Computed values

reaction AlH(acac)* → Al(acac)* + H* on Al/Ru-terminated RuAl(110), acac: acetylacetonate | r²SCAN+rVV10//rev-vdW-DF2 (remark: this method puts whole depositions too far uphill; the slab's lower magnetic state isn't used) | ΔE_r (each adsorbed species calculated separately): 0.20 eV
θ-Al2O3 in No. 12, Mg_Al-F_O pair, most stable configuration of each charge state | DD-r²SCAN (remark: not checked against measurements) | relaxation volume for q = +1, E_F at the VBM: 6.8 Å³ | relaxation volume of the defect with charge +1, electron chemical potential at the CBM: 14.0 Å³